InGaZnO4 quenched into the amorphous state at 270 K ps⁻¹, O atom (neighbours Ga at 1.89 Å (which has 4 O), Zn at 1.92 Å (4 O), Zn at 2.12 Å (4 O), In at 2.29 Å (4 O); 3.18 Å from the defect) at an O vacancy (charge +1; the missing O was bonded to 2 In and 1 Zn; nearest metals Zn at 1.9 Å, In at 2.2 Å, In at 2.5 Å, Zn at 2.8 Å and Zn at 3.1 Å) / LAK on r2SCAN geometries (remark: not checked against measurements; a learned potential made the glass; this form is never the stable one in HSE06) / ¹⁷O isotropic hyperfine coupling constant -85.0 MHz / principal ¹⁷O hyperfine coupling constant of smallest magnitude -73.0 MHz / ¹⁷O hyperfine tensor eigenvalue of second-largest magnitude -73.0 MHz / ¹⁷O hyperfine coupling Azz (largest-magnitude principal value) -109 MHz